{"compound": "cubic Ni-Al compound NiAl", "space_group": "Pm-3m, no. 221", "system": "Ga_Al at the (110) APB, with a shift of 1/2[1-11], after sliding sideways from the ideal structure", "method": "PBEsol on r2SCAN geometries", "remark": "not checked against measurements", "segregation energy at the site closest to the fault plane (negative = bound) [eV]": -0.123}